Compound & Space group & Functional & Remark & Bulk/shear modulus ratio & Longitudinal sound velocity [km s⁻¹] & S-wave velocity VS [km s⁻¹] & Mean sound speed [km s⁻¹] & Characteristic Debye temperature Θ [K] & Amorphous limit of the lattice thermal conductivity [W/(m K)] \\
\hline
orthorhombic SnCoSc & Pnma & DFT (r2SCAN) & metallic, and in good metals electrons carry most of the heat & 1.71 & 4.86 & 2.79 & 3.10 & 348 & 0.83 \\
orthorhombic SnInPtCa & Cmc21 & DFT (r2SCAN) & metallic, and in good metals electrons carry most of the heat & 1.94 & 3.87 & 2.14 & 2.38 & 251 & 0.57 \\